First-principles data

| Crystal | Case | Method | Remark | Local cation–anion polar displacement normal to the interface at cation plane 2 [Å] | Local cation–anion polar displacement normal to the interface at cation plane 3 [Å] | Local cation–anion polar displacement normal to the interface at cation plane 4 [Å] | Local cation–anion polar displacement normal to the interface at cation plane 5 [Å] | Local cation–anion polar displacement normal to the interface at cation plane 6 [Å] | Local cation–anion polar displacement normal to the interface at cation plane 7 [Å] |
|---|---|---|---|---|---|---|---|---|---|
| a shorted capacitor of polar (Pca21) Hf0.5Zr0.5O2 (001) between Mo(110) electrodes | 8 cation planes thick, ordered alloy, bcc Mo strained to fit the film, abrupt single-domain model, polarization counted from cubic fluorite, with 1 O added for each outermost cation at its top interface, polarized toward the top interface, planes counted from the interface that the polarization points away from | r²SCAN+rVV10 | not checked against measurements | 0.27 | 0.29 | 0.29 | 0.29 | 0.29 | 0.29 |